DFT results

the elementary step NH$_{3}$* + O* → NH$_{2}$* + OH* on C49-phase TiSi$_{2}$(021) with Si termination (axis order a < c < b) was studied in harmonic transition-state theory on rev-vdW-DF2 (remark: this method missed its lab check on barriers), where its log10 of the forward rate constant in s⁻¹ (200 °C, per site at unit coverages) equals 10.8, its log10 of the forward rate constant in s⁻¹ (300 °C, per site at unit coverages) equals 11.1, its log10 of the forward rate constant in s⁻¹ (400 °C, per site at unit coverages) equals 11.3 and its log10 of the backward rate constant in s⁻¹ (300 °C, per site at unit coverages) equals 5.5.

Within optB86b-vdW, a stack of α-In2Se3-type Ga2Se3 (fourfold side up), α-In2Se3-type Ga2Se3 (fourfold side down) and α-In2Se3-type Ga2Se3 (fourfold side up) (bottom to top) in AcBbA BcCaB CbAaC stacking (stacking listed bottom to top, anions in uppercase) (remark: not checked against measurements) is found to have a valence band maximum relative to the vacuum above of -4.959 eV and a conduction band minimum relative to the vacuum above of -4.307 eV.